DFT results

Calculations on rhombohedral perovskite CsGeCl3 (temperature: 800) with PET-MAD corrected by r2SCAN, by classical dynamics at 300 K yield a linear thermal expansion at 300 K in dynamics under a potential corrected by DFT of 76.1 10⁻⁶/K.